DFT results

Mn3O5F (P-1, no. 2) was studied in r²SCAN+U, where its Mn 3d partial density of states at the Fermi level per eV per Mn atom equals 0.22, its O 2p partial density of states at the Fermi level per eV per O atom equals 0.061 and its F 2p partial density of states at the Fermi level per eV per F atom equals 0.021.
the magnesium indium aluminum sulfide MgInAlS4 (Imma, no. 74) was studied in r2SCAN meta-GGA, where its elastic constant C44 equals 53.4 GPa, its elastic constant C55 equals 50.2 GPa and its elastic constant C66 equals 26.9 GPa.
Within r2SCAN meta-GGA, intermetallic YbIrSn (P-62m, no. 189) is found to have a density of electronic states at ε_F of 0.93 per eV per atom.
MgNbF6 (C2/m) was studied in r2SCAN meta-GGA, where its spin splitting between the valence band edges equals 5.38 eV and its opposite-spin conduction band edge above the CBM equals 0.48 eV.